LDA run on Sc3CoCu2(010) slab in Cmmm, #65, slab thickness = 20.2 Å finished: net spin moment = 0.0 Bohr magnetons per atom
LDA run on MnBiO4, (110) film, about 8 Å thick (on the ordered crystal's own axes) finished: net spin moment = 0.3 Bohr magnetons per atom
r2SCAN+rVV10 run on TiTaO4(001) slab in P2_1/c, #14, slab thickness = 10.1 Å finished: net spin moment = 0.2 Bohr magnetons per atom
r²SCAN run on Fe4Al3Si(110) slab in P4/mmm, #123, slab thickness = 4.0 Å finished: net spin moment = 1.2 Bohr magnetons per atom
r²SCAN run on MnRuCoSn(110) slab in F-43m, #216, slab thickness = 8.6 Å finished: net spin moment = 1.3 Bohr magnetons per atom
GGA-PBEsol run on FePt8(110) slab in I4/mmm, #139, slab thickness = 11.7 Å finished: net spin moment = 0.5 Bohr magnetons per atom
BLYP run on D022 VPd3(100) slab in I4/mmm, #139, slab thickness = 5.7 Å (remark: not the ground state) finished: net spin moment = 0.5 Bohr magnetons per atom
r²SCAN run on Fe2Pt2PdNi2(100) slab in C2/m, #12, slab thickness = 8.1 Å finished: net spin moment = 1.3 Bohr magnetons per atom
LDA run on CoPt2Cu(110) slab in P4/mmm, #123, slab thickness = 3.8 Å finished: net spin moment = 0.7 Bohr magnetons per atom
r²SCAN run on Fe4NiPt5Cu2 in I4/mmm, #139 finished: net spin moment = 1.2 Bohr magnetons per atom
r²SCAN run on PaCl4 in I4_1/amd, #141 finished: net spin moment = 0.2 Bohr magnetons per atom
HSE06 run on Nb4V2C3, (10-10) film, ~9 Å slab cut parallel to {11-20} of the hexagonal parent structure, with Ta occupying the outermost Nb sites finished: net spin moment = 0.2 Bohr magnetons per atom
HSE06 run on Mn2CuAs2O8 in P-1, #2 finished: net spin moment = 0.8 Bohr magnetons per atom
HSE06 run on Fe5Co in P-3m1, #164 finished: net spin moment = 2.6 Bohr magnetons per atom
GGA-PBEsol run on Fe2CuAl3, (110) film, ≈8-Å-thick layer finished: net spin moment = 0.3 Bohr magnetons per atom
BEEF-vdW run on sigma-Ni2P2O7(010) slab, slab thickness = 4.9 Å (remark: not the ground state) finished: net spin moment = 0.4 Bohr magnetons per atom